According to r2SCAN+U, Mn2MoO6 (space group P-1) has a ΔE_f of -1.9 eV atom⁻¹.

According to r2SCAN+U, CrO6Sr2Ti (space group P4/mmm) has a ΔE_f of -3.0 eV atom⁻¹.

According to r2SCAN+rVV10, CeNb2Sb4 (space group C2/m) has a ΔE_f of -0.4 eV atom⁻¹.

At the DFT-r2SCAN level, B28C3 (space group P1) shows a ΔE_f of 0.0 eV atom⁻¹.